Calculated properties

We ran DFT (LDA) on TaNbB3 (Amm2, No. 38) (1 + 1 superlattice) and found that its theoretical band gap is 0.00 eV.
When BeAlGaTe4 (P1, No. 1) (2 + 2 superlattice) is calculated with DFT-HSE06, the formation energy is -0.50 eV per atom.
We ran DFT-r2SCAN on Ti2Ni2SiGe (P21/m, No. 11) (2 + 2 superlattice) and found that its density of states within about 0.4 eV of the Fermi level is 0.483 states/eV per atom.
We ran HISS on Y2SnGe (Amm2, No. 38) (1 + 1 superlattice) and found that its theoretical band gap is 0.00 eV.
When Ag8InSbBi2 (P-4m2) (2 + 2 superlattice) is calculated with r2SCAN+D3(BJ)-ATM, the theoretical band gap is 0.00 eV.
When W2Pt2AlCu (P21/m, No. 11) (2 + 2 superlattice) is calculated with DFT-r2SCAN, the density of states within about 0.4 eV of the Fermi level is 0.500 states/eV per atom.
When Ti3Mn3O (P31m, No. 157) (1 + 1 superlattice) is calculated with GAM (remark: doubtful: it includes the strain energy of another functional's geometry), the formation energy is -0.36 eV per atom.
We ran rev-vdW-DF2 on HfTiBr6 (P-31m, No. 162) and found that its formation energy is -1.58 eV per atom.
We ran DFT (LDA) on Ba3STeSe (P2/c, No. 13) (2 + 2 superlattice) (remark: doubtful: it includes the strain energy of another functional's geometry) and found that its formation energy is -2.00 eV per atom.
When TiNi2Ge2 (I4/mmm) is calculated with DFT-r2SCAN, the formation energy is -0.38 eV per atom.
When VZnAlGa (I-4m2) (3 + 3 superlattice) is calculated with MS-PBEl, the density of states within about 0.4 eV of the Fermi level is 0.539 states/eV per atom.
When Mg2Cd2CoCu3 (P4/mmm) (2 + 2 superlattice) is calculated with DFT-r2SCAN (remark: doubtful), the elastic constant C44 is 69.02 GPa, the orbital moment of the most magnetic element is 0.083 μB, the Poisson's ratio (Hill average) is 0.287, the longitudinal speed of sound in a polycrystal is 4.458 km/s, the transverse speed of sound in a polycrystal is 2.437 km/s and the elastic Debye temperature is 325.4 K.
When ScCu2Ag2Sn (P-4m2, No. 115) (2 + 2 superlattice) is calculated with rMS-RPBEl (remark: doubtful: it includes the strain energy of another functional's geometry), the formation energy is -0.17 eV per atom.
We ran DFT-PBEsol on Hf2Sn2S2Se5Te (P3m1, No. 156) (2 + 2 superlattice) and found that its density of states within about 0.4 eV of the Fermi level is 0.144 states/eV per atom.
We ran DFT-PBEsol on La4Se3S3 (P-1, No. 2) (2 + 2 superlattice) and found that its density is 5.339 g/cm³, its mean distance to the nearest neighbour is 2.859 Å, its lattice constant a is 8.046 Å, its lattice constant b is 8.281 Å, its lattice constant c is 8.309 Å and its mean distance from Se to its 4 nearest neighbours is 3.006 Å.
When HfCoPdIn (P4/nmm, No. 129) is calculated with DFT-r2SCAN (remark: doubtful: it includes the strain energy of another functional's geometry), the formation energy is -0.53 eV per atom.
When LiNbRuPb (F-43m, No. 216) is calculated with DFT-PBEsol, the hole mass (harmonic mean over directions) is 0.616 m_e.
When CaBiSbO4 (C2/m, No. 12) (2 + 2 superlattice) is calculated with DFT-PBEsol, the density is 6.262 g/cm³, the mean distance to the nearest neighbour is 2.146 Å, the lattice constant a is 11.08 Å, the lattice constant b is 3.498 Å, the lattice constant c is 12.98 Å and the β of the conventional cell is 113.5 °.
When In2S (R-3m) is calculated with HISS, the volume is 24.9 Å³ per atom.
When Ca2VO3 (P-3m1, No. 164) is calculated with DFT-PBEsol (remark: not the ground state), the largest spin moment on one atom is 2.181 μB.
We ran PET-OMat-S (machine-learned potential) on HfMn2As2 (I4/mmm, No. 139) and found that its shear modulus (Hill average) is 56.78 GPa, its Young's modulus (Hill average) is 153.4 GPa, its elastic constant C11 is 263.7 GPa, its elastic constant C12 is 110.7 GPa, its elastic constant C13 is 126.4 GPa and its elastic constant C33 is 294.9 GPa.
We ran DFT-PBEsol on ζ-Ta4C3 (R-3m) and found that its density of states within about 0.4 eV of the Fermi level is 0.255 states/eV per atom.
We ran HSE06+D3 on a sheet of LuOBr (two layers, turned 180°, Br over O) and found that its theoretical smallest direct gap is 5.224 eV and its binding energy of the two layers is 0.183 J/m².
We ran SevenNet-0 (machine-learned potential) on Pd2Pt2NiCu3 (P4mm, No. 99) (1 + 1 superlattice) and found that its volume is 13.7 Å³ per atom.
We ran HSEsol on MnCoZn2 (P4/mmm) and found that its magnetic moment is 1.38 μB per atom.
We ran DFT-PBEsol on Mg3ZnS4 (P-43m, No. 215) and found that its formation energy is -1.25 eV per atom.
We ran SOGGA on NbS (P-6m2, No. 187) and found that its density of states within about 0.4 eV of the Fermi level is 0.567 states/eV per atom.
When Ta2Zn3Pt3 (Pmc21) (2 + 2 superlattice) is calculated with MACE-MPA-0 (machine-learned potential), the volume is 15.8 Å³ per atom.
We ran DFT-r2SCAN on TiWSi2O8 (Imm2, No. 44) (1 + 1 superlattice) and found that its mean distance from Ti to its 6 nearest neighbours is 1.994 Å.
When LaCoInGaBi (Pmmm, No. 47) (1 + 1 superlattice) is calculated with DFT-r2SCAN, the bulk modulus is 70 GPa.
When CrFeIr2 (Pmm2) is calculated with MS2, the theoretical band gap is 0.00 eV.
When La2Y2Mg2AlGa (P4mm, No. 99) (1 + 1 superlattice) is calculated with revTPSS, the density of states within about 0.4 eV of the Fermi level is 0.802 states/eV per atom.